DFT results

ordered W0.5Mo0.5O3 [Pm] by vdW-DF-C09 (remark: doubtful) -> orientationally averaged effective hole mass (harmonic average) 1.695 m0
Y2ScAlO6 [R3] by LDA -> orientationally averaged effective hole mass (harmonic average) 1.764 m0
MgZnCd3O5 [Cm] by PBE+D3 (remark: doubtful: the gap is so narrow that the bands may be inverted) -> orientationally averaged effective hole mass (harmonic average) 0.226 m0
SnO2 [P63mc] by GLLB-SC (remark: doubtful) -> orientationally averaged effective hole mass (harmonic average) 2.164 m0
InGe2NbO8 [I-4m2] by LDA (remark: doubtful) -> orientationally averaged effective hole mass (harmonic average) 2.697 m0
Al6As5P [Cm] by PBEsol -> orientationally averaged effective hole mass (harmonic average) 0.252 m0, energy relative to the composition-weighted average of AlP and AlAs in their F-43m forms 2.538 meV atom⁻¹
BN [Fmm2], ultrathin sheet, N = 3 layers by non-SCC DFTB+LJ (tight binding) -> orientationally averaged effective hole mass (harmonic average) 0.652 m0
Cs4Sb3AsP2 [Cm] by PBE -> orientationally averaged effective hole mass (harmonic average) 0.544 m0, energy relative to the composition-weighted average of Cs4Sb3P3 and Cs4Sb3As3 in their Cm forms 16.83 meV atom⁻¹